Crystal, Space group, Case, Method, Remark, Result
hafnium(IV) silicate, I4₁/amd, "complex formed by Ti substituting for Hf and a Hf vacancy defect, charge state 0", r²SCAN, -, "Si Bader charge (one atom, 4.0 Å from the defect center) 3.19 e; Hf Bader charge (one atom, 4.5 Å from the defect center) 2.72 e"
pristine NiSi(010) in the Pnma setting with b as the smallest lattice parameter, -, "surface Si atom (bonded to 4 Ni and Si, and to In of the adsorbate; level with the adsorbate-free surface's top heavy atom) beside intact adsorbed InCl3, adsorbed at an areal density of 0.89/nm²", r2SCAN on r2SCAN+rVV10 geometries, "the thin slab distorts; the surface is metastable, as it has a lower form; partly dissociated, with a bond stretched by over 18%; at best metastable, as a reacted form is lower", "Bader atomic charge q(Si) in the electronic ground state 0.23 e; Bader charge on Si in the core-hole state, including the charge of the hole -0.54 e"
bare 4H-SiC(112̄0), -, "Si atom (bonded to 3 C and Cl) of intact adsorbed SiMe3Cl, adsorbed at an areal density of 0.93/nm²", r2SCAN on r2SCAN+rVV10 geometries, "at best metastable, as a reacted form is lower", Bader atomic charge q(Si) in the electronic ground state 2.77 e
"SiO₂ (amorphous, 4.1 surface OH per nm²)", -, "Si atom (in CH4Si; bonded to H and C, and to 2 O of the surface) of the adsorbed product of the step O-H* + O-SiH2Me* → (O)2SiHMe* + H2 (earlier: SiH3Me binds at O-H and loses H as H2), adsorbed at an areal density of 0.69/nm²", r2SCAN on r2SCAN+rVV10 geometries, "one small patch, and a learned potential made the glass; the surface is metastable, as it has a lower form; the product may have lower forms", "Bader atomic charge q(Si) in the electronic ground state 2.99 e; Bader charge on Si in the core-hole state, including the charge of the hole 2.58 e; screening electrons gained by the adsorbate with the core hole (Bader count, which overstates charge transfer) 0.40"